formula & space group & theory & result \\
\hline
CdAsP & I2₁2₁2₁, orthorhombic & DFT-HSE06 & computed minimum direct band gap 1.76 eV; bandgap calculated with spin–orbit coupling (SOC) 1.16 eV; density ρ 5.05 g/cm3; signed distance to the hull of all other phases (positive above) 37 meV/atom \\
RbZnScTe3 & Cmcm & DFT-HSE06 & computed minimum direct band gap 1.73 eV \\
Mg₄TeSe₂S & P4̄m2, tetragonal & DFT-HSE06 & computed minimum direct band gap 3.01 eV \\
Na2Ti4O9 & C2/m & r2SCAN+U & computed minimum direct band gap 3.71 eV \\